Calculated properties

In₃Lu₃S₄Se₂ (P1) / SOGGA (remark: doubtful) / electron effective mass 0.30 electron masses